Computed values

Q: What does LDA on r²SCAN+rVV10 geometries give for a w-Al$_{0.67}$Sc$_{0.33}$N(0001) capacitor (Mo(110) electrodes, shorted, V = 0) (8 cation planes thick, ordered alloy with zigzag chains of the rarer cation, bcc Mo strained to fit the film, abrupt single-domain model, with Hf in place of all the outermost cations at its top interface, at the bottom electrode) (remark: the same calculation in r2SCAN+rVV10 missed its lab check; includes any change in the interface's bonding)?
A: The change in the electron barrier on polarization switching (pointing away from the electrode minus toward it) is -0.49 eV.

Task: estimate the PBEsol with a finer k-mesh on r²SCAN+rVV10 geometries result for a zero-bias MIM junction of FE ZrO$_{2}$(111) (Pca2_1) with Ru(0001) on both sides (6 cation planes thick, hcp Ru strained to fit the film, abrupt single-domain model, polarization counted from cubic fluorite, with 1/2 O added and 1/2 H added for each outermost cation at its top interface, at the top electrode) (remark: the same calculation in r2SCAN+rVV10 missed its lab check; includes any change in the interface's bonding).
Answer: change in the electron barrier on polarization switching (pointing away from the electrode minus toward it) -0.33 eV

Q: What does PBEsol with a finer k-mesh on r²SCAN+rVV10 geometries give for a shorted capacitor of wurtzite Zn0.67Mg0.33O (0001) between Ti-ended TiB2(0001) electrodes (8 cation planes thick, ordered alloy with zigzag chains of the rarer cation, AlB2-type TiB2 strained to fit the film, single domain) (remark: the same calculation in r2SCAN+rVV10 missed its lab check; the electrode is strained by up to 7.3%; an interface reacted; carriers spilled into the film in r2SCAN+rVV10, so barriers and fields reflect a pinned band edge, not the interface; includes any change in the interface's bonding)?
A: The change in the electron barrier on polarization switching (pointing away from the electrode minus toward it) is -1.40 eV.

Q: What does TASK on r²SCAN+rVV10 geometries give for a wurtzite-structured AlN(0001) thin film with ruthenium (0001) top and bottom electrodes shorted together (8 cation planes thick, hcp Ru strained to fit the film, abrupt single-domain model, with 1 N added for each outermost cation at its top interface, at the top electrode) (remark: the same calculation in r2SCAN+rVV10 missed its lab check; includes any change in the interface's bonding)?
A: The change in the electron barrier on polarization switching (pointing away from the electrode minus toward it) is 0.08 eV.

Q: What does PBEsol with a finer k-mesh on r²SCAN+rVV10 geometries give for a tetragonal PbZr$_{0.5}$Ti$_{0.5}$O$_{3}$(001) thin film (space group P4mm) with aluminum (001) top and bottom electrodes shorted together (16 cation planes thick, ending in (Zr,Ti)O2 below and PbO above, ordered alloy, fcc Al strained to fit the film, abrupt single-domain model, at the bottom electrode) (remark: the same calculation in r2SCAN+rVV10 missed its lab check; an electrode reconstructed; carriers spilled into the film in r2SCAN+rVV10, so barriers and fields reflect a pinned band edge, not the interface; includes any change in the interface's bonding)?
A: The change in the electron barrier on polarization switching (pointing away from the electrode minus toward it) is -0.54 eV.

Q: What does LDA on r²SCAN+rVV10 geometries give for a shorted capacitor of polar (Pca21) ZrO2 (001) between Ir(111) electrodes (8 cation planes thick, fcc Ir strained to fit the film, abrupt single-domain model, polarization counted from cubic fluorite) (remark: the same calculation in r2SCAN+rVV10 missed its lab check; the electrode is strained by up to 6.2%; includes any change in the interface's bonding)?
A: The change in the electron barrier on polarization switching (pointing away from the electrode minus toward it) is 0.01 eV.

Task: estimate the r²SCAN+rVV10 result for a zero-bias MIM junction of FE Hf$_{0.5}$Zr$_{0.5}$O$_{2}$(001) (Pca2_1) with Mo(110) on both sides (8 cation planes thick, ordered alloy, bcc Mo strained to fit the film, abrupt single-domain model, polarization counted from cubic fluorite, with Sc in place of all the outermost cations and 1/2 O removed for each outermost cation at its top interface, at the bottom electrode) (remark: this method missed its lab check; includes any change in the interface's bonding).
Answer: change in the electron barrier on polarization switching (pointing away from the electrode minus toward it) -0.01 eV and effective screening length -0.001 Å

Task: estimate the PBEsol on r²SCAN+rVV10 geometries result for a shorted capacitor of wurtzite ZnO (0001) between Co(0001) electrodes (8 cation planes thick, hcp Co strained to fit the film, abrupt single-domain model) (remark: the same calculation in r2SCAN+rVV10 missed its lab check; an electrode reconstructed; carriers spilled into the film in r2SCAN+rVV10, so barriers and fields reflect a pinned band edge, not the interface; includes any change in the interface's bonding).
Answer: change in the electron barrier on polarization switching (pointing away from the electrode minus toward it) -0.72 eV

Task: estimate the TASK on r²SCAN+rVV10 geometries result for a shorted capacitor of polar (Pca21) Hf0.5Zr0.5O2 (001) between N-ended MoN(0001) electrodes (8 cation planes thick, ordered alloy, NiAs-type MoN strained to fit the film, abrupt single-domain model, polarization counted from cubic fluorite) (remark: the same calculation in r2SCAN+rVV10 missed its lab check; the electrode is strained by up to 8.1%; an electrode reconstructed; includes any change in the interface's bonding).
Answer: change in the electron barrier on polarization switching (pointing away from the electrode minus toward it) -0.76 eV

Task: estimate the PBEsol with a finer k-mesh on r²SCAN+rVV10 geometries result for a zero-bias MIM junction of FE Hf$_{0.5}$Zr$_{0.5}$O$_{2}$(001) (Pca2_1) with W(110) on both sides (8 cation planes thick, ordered alloy, bcc W strained to fit the film, abrupt single-domain model, polarization counted from cubic fluorite, with Nb in place of the metal of the electrode's first plane at its top interface, at the top electrode) (remark: the same calculation in r2SCAN+rVV10 missed its lab check; includes any change in the interface's bonding).
Answer: change in the electron barrier on polarization switching (pointing away from the electrode minus toward it) -0.06 eV

Q: What does TASK on r²SCAN+rVV10 geometries give for a w-Al$_{0.67}$Sc$_{0.33}$N(0001) capacitor (Pt(111) electrodes, shorted, V = 0) (8 cation planes thick, ordered alloy with zigzag chains of the rarer cation, fcc Pt strained to fit the film, abrupt single-domain model, with 1 N removed and 1 O added for each outermost cation at its top interface, at the top electrode) (remark: the same calculation in r2SCAN+rVV10 missed its lab check; a band edge is near the Fermi level in r2SCAN+rVV10, so carriers may spill into the film; includes any change in the interface's bonding)?
A: The change in the electron barrier on polarization switching (pointing away from the electrode minus toward it) is 2.15 eV.

Task: estimate the RPBE on r²SCAN+rVV10 geometries result for a zero-bias MIM junction of FE Hf$_{0.5}$Zr$_{0.5}$O$_{2}$(001) (Pca2_1) with Rh(111) on both sides (8 cation layers, ordered cation arrangement, fcc rhodium pseudomorphic to the film, single ferroelectric domain, abrupt junctions, P relative to centrosymmetric cubic fluorite) (remark: the same calculation in r2SCAN+rVV10 missed its lab check; the electrode is strained by up to 5.4%; includes any change in the interface's bonding).
Answer: change in the electron barrier on polarization switching (pointing away from the electrode minus toward it) -0.54 eV

Task: estimate the TASK on r²SCAN+rVV10 geometries result for a w-AlN(0001) capacitor (Pt(111) electrodes, shorted, V = 0) (8 cation planes thick, fcc Pt strained to fit the film, abrupt single-domain model, with 1/3 H added for each outermost cation at its top interface, at the bottom electrode) (remark: the same calculation in r2SCAN+rVV10 missed its lab check; an electrode reconstructed; includes any change in the interface's bonding).
Answer: change in the electron barrier on polarization switching (pointing away from the electrode minus toward it) 0.01 eV

Q: What does spin-polarized r²SCAN+rVV10 on geometries relaxed without spin give for a shorted capacitor of polar (Pca21) Hf0.5Zr0.5O2 (001) between Ti-ended TiB2(0001) electrodes (8 cation planes thick, ordered alloy, AlB2-type TiB2 strained to fit the film, abrupt single-domain model, polarization counted from cubic fluorite) (remark: the same calculation in r2SCAN+rVV10 missed its lab check; a band edge is near the Fermi level in r2SCAN+rVV10, so carriers may spill into the film; electrons in the film probably pin an interface's barrier; includes any change in the interface's bonding)?
A: The change in the electron barrier on polarization switching (pointing away from the electrode minus toward it) is 0.74 eV.

Task: estimate the PBEsol with a finer k-mesh on r²SCAN+rVV10 geometries result for a shorted capacitor of polar (Pca21) Hf0.5Zr0.5O2 (001) between RuAl(110) electrodes (8 cation planes thick, ordered alloy, CsCl-type RuAl strained to fit the film, abrupt single-domain model, polarization counted from cubic fluorite, with 1/2 N added for each outermost cation at its top interface, at the top electrode) (remark: the same calculation in r2SCAN+rVV10 missed its lab check; includes any change in the interface's bonding).
Answer: change in the electron barrier on polarization switching (pointing away from the electrode minus toward it) 0.33 eV

Q: What does r²SCAN+rVV10 give for a zero-bias MIM junction of FE Hf$_{0.5}$Zr$_{0.5}$O$_{2}$(001) (Pca2_1) with Zr(0001) on both sides (8 cation layers, ordered alloy, hcp Zr strained to match the film, abrupt interfaces, single domain, polarization referenced to cubic fluorite) (remark: this method missed its lab check; the electrode is strained by up to 6.6%; an electrode reconstructed; includes any change in the interface's bonding)?
A: The change in the electron barrier on polarization switching (pointing away from the electrode minus toward it) is -0.60 eV and the effective screening length is -0.042 Å.

Q: What does LDA on r²SCAN+rVV10 geometries give for a shorted FeCAP made of (001)-oriented Pca21 Hf$_{0.5}$Zr$_{0.5}$O$_{2}$ and (111)-oriented, titanium-terminated TiN electrodes (8 cation planes thick, ordered alloy, rock-salt TiN strained to fit the film, abrupt single-domain model, polarization counted from cubic fluorite, with 1/2 O removed for each outermost cation at its top interface, at the bottom electrode) (remark: the same calculation in r2SCAN+rVV10 missed its lab check; includes any change in the interface's bonding)?
A: The change in the electron barrier on polarization switching (pointing away from the electrode minus toward it) is 0.49 eV.

Q: What does r²SCAN+rVV10 give for a shorted FeCAP made of (001)-oriented Pca21 Hf$_{0.5}$Zr$_{0.5}$O$_{2}$ and (100)-oriented, oxygen-terminated IrO$_{2}$ electrodes (8 cation planes thick, ordered alloy, rutile IrO2 strained to fit the film, abrupt single-domain model, polarization counted from cubic fluorite, with 1 O added for each outermost cation at its top interface, at the bottom electrode) (remark: this method missed its lab check; carriers spilled into the film in r2SCAN+rVV10, so barriers and fields reflect a pinned band edge, not the interface; includes any change in the interface's bonding)?
A: The change in the electron barrier on polarization switching (pointing away from the electrode minus toward it) is 1.90 eV and the effective screening length is 0.180 Å.

Q: What does LDA on r²SCAN+rVV10 geometries give for a hexagonal wurtzite Al$_{0.67}$Sc$_{0.33}$N(0001) slab between the Ti-terminated (111) surfaces of two TiN electrodes shorted together (8 cation planes thick, ordered alloy with zigzag chains of the rarer cation, rock-salt TiN strained to fit the film, abrupt single-domain model, with 1/3 N removed and 1/3 O added for each outermost cation at its top interface, at the top electrode) (remark: the same calculation in r2SCAN+rVV10 missed its lab check; the electrode is strained by up to 5.6%; a band edge may be pinned at the Fermi level; includes any change in the interface's bonding)?
A: The change in the electron barrier on polarization switching (pointing away from the electrode minus toward it) is -0.38 eV.

Task: estimate the r²SCAN+rVV10 result for a shorted capacitor of polar (Pca21) Hf0.5Zr0.5O2 (111) between Pt(111) electrodes (6 cation planes thick, ordered alloy, fcc Pt strained to fit the film, abrupt single-domain model, polarization counted from cubic fluorite, with 1 O added for each outermost cation at its top interface, at the bottom electrode) (remark: this method missed its lab check; an electrode reconstructed; includes any change in the interface's bonding).
Answer: change in the electron barrier on polarization switching (pointing away from the electrode minus toward it) 0.21 eV and effective screening length 0.028 Å